We ran PET-OMat-S (machine-learned potential) on Zr3C2 (space group P63/mmc) (at 4 GPa) and found that its average volume per atom is 15.5 Å³ per atom.